Crystal, Space group, Case, Theory, ΔE_sub [eV]
MgSc₆Ir₅, C2/m, "rhodium substitutional on iridium (site 1 of 3), 1 in 10", MACE-MPA-0 (machine-learned potential), 0.07